{"formula": "RbRu3O6", "sg": "Cmcm", "xc": "r²SCAN+rVV10", "magnetic moment [μB per atom]": 0.50}
{"formula": "K3VO4", "sg": "P-1", "xc": "r2SCAN meta-GGA", "magnetic moment [μB per atom]": 0.00}
{"formula": "triclinic MnWO₅", "sg": "No. 2", "xc": "r²SCAN+U", "magnetic moment [μB per atom]": 0.00}
{"formula": "hexagonal TiGa₃", "sg": "No. 194", "xc": "r2SCAN meta-GGA", "magnetic moment [μB per atom]": 0.00}
{"formula": "trigonal Sr₅Bi₂Te₂S₆", "sg": "No. 164", "xc": "r²SCAN+rVV10", "magnetic moment [μB per atom]": 0.00}
{"formula": "RhUTe", "sg": "I4/mmm", "xc": "DFT (PBE)", "magnetic moment [μB per atom]": 0.53}
{"formula": "orthorhombic Fe₂AlSi₂", "sg": "No. 54", "xc": "r2SCAN meta-GGA", "magnetic moment [μB per atom]": 0.00}
{"formula": "tetragonal ScCu₂Ge₂", "sg": "No. 139", "xc": "r2SCAN meta-GGA", "magnetic moment [μB per atom]": 0.00}
{"formula": "monoclinic RbFeSe₂", "sg": "No. 15", "xc": "r2SCAN meta-GGA", "magnetic moment [μB per atom]": 0.00}
{"formula": "monoclinic BiGaO₃", "sg": "No. 8", "xc": "r²SCAN+U", "magnetic moment [μB per atom]": 0.00}
{"formula": "orthorhombic LaAuAl", "sg": "No. 44", "xc": "r2SCAN meta-GGA", "magnetic moment [μB per atom]": 0.00}
{"formula": "rhombohedral Cs₅Pb₂F₉", "sg": "No. 155", "xc": "r2SCAN meta-GGA", "magnetic moment [μB per atom]": 0.00}
{"formula": "monoclinic Tl₂Mn₃Se₄", "sg": "No. 12", "xc": "r2SCAN meta-GGA", "magnetic moment [μB per atom]": 0.00}
{"formula": "tetragonal SnCl₂ (stannous chloride)", "sg": "No. 82", "xc": "r²SCAN+rVV10", "magnetic moment [μB per atom]": 0.00}
{"formula": "monoclinic BaFe₂(PO₄)₂", "sg": "No. 5", "xc": "r2SCAN meta-GGA", "magnetic moment [μB per atom]": 0.00}
{"formula": "monoclinic Li₄Sr₃Ge₂N₆", "sg": "No. 12", "xc": "r²SCAN+rVV10", "magnetic moment [μB per atom]": 0.00}
{"formula": "monoclinic H₂SO₄ (sulfuric acid)", "sg": "No. 15", "xc": "DFT (PBE)", "magnetic moment [μB per atom]": 0.00}
{"formula": "tetragonal ZnScF₅", "sg": "No. 109", "xc": "DFT (PBE)", "magnetic moment [μB per atom]": 0.00}
{"formula": "NaLi3S2", "sg": "P21/m", "xc": "r²SCAN+rVV10", "magnetic moment [μB per atom]": 0.00}
{"formula": "LiNiRhF6", "sg": "P42nm", "xc": "DFT (PBE)", "magnetic moment [μB per atom]": 0.00}
{"formula": "Sr2AlNbO6", "sg": "Fm-3m", "xc": "r2SCAN meta-GGA", "magnetic moment [μB per atom]": 0.00}
{"formula": "cubic Li₂MnCl₄", "sg": "No. 227", "xc": "r²SCAN+U", "magnetic moment [μB per atom]": 0.00}
{"formula": "tetragonal TiV₁₂", "sg": "No. 87", "xc": "DFT (PBE)", "magnetic moment [μB per atom]": 0.00}
{"formula": "ZnThSnBr8", "sg": "P222", "xc": "optB86b-vdW", "magnetic moment [μB per atom]": 0.00}
{"formula": "tetragonal ordered Ga₀.₅Al₀.₅N", "sg": "No. 122", "xc": "DFT (PBE)", "magnetic moment [μB per atom]": 0.00}
{"formula": "tetragonal CsHgBrCl₂", "sg": "No. 127", "xc": "r²SCAN+rVV10", "magnetic moment [μB per atom]": 0.00}
{"formula": "hexagonal Ca₂NiIrI", "sg": "No. 187", "xc": "r2SCAN meta-GGA", "magnetic moment [μB per atom]": 0.03}
{"formula": "monoclinic Pa₄U", "sg": "No. 12", "xc": "r2SCAN meta-GGA", "magnetic moment [μB per atom]": 0.00}
{"formula": "orthorhombic Y₂RuIrGa₂", "sg": "No. 31", "xc": "DFT (PBE)", "magnetic moment [μB per atom]": 0.00}
{"formula": "triclinic Cs₄MnS₅", "sg": "No. 2", "xc": "r2SCAN meta-GGA", "magnetic moment [μB per atom]": 0.00}
{"formula": "triclinic (SBr₂Cl)(SO₃Br)", "sg": "No. 2", "xc": "r²SCAN+D4", "magnetic moment [μB per atom]": 0.00}
{"formula": "rhombohedral ErCl₃ (erbium chloride)", "sg": "No. 155", "xc": "vdW-DF3-opt2", "remark": "4f moments left out", "magnetic moment [μB per atom]": 0.00}